First-principles data

Se-site P in hexagonal MoSSe [P-6m2, #187] (1 in 8) was studied in rVV10, where its energy of substitution equals 1.15 eV.